beta-Si3N4 (P63/m), As on N's site, on the 6h site with 3 Si neighbours at a mean 1.74 Å; r2SCAN meta-GGA; minimum As–Si interatomic distance in charge state +2 2.30 angstrom; As displacement from the ideal lattice site, charge state +2 1.25 angstrom; minimum As–Si interatomic distance in charge state 0 2.17 angstrom; As displacement from the ideal lattice site, charge state 0 0.93 angstrom; minimum As–Si interatomic distance in charge state -2 2.20 angstrom; As displacement from the ideal lattice site, charge state -2 0.93 angstrom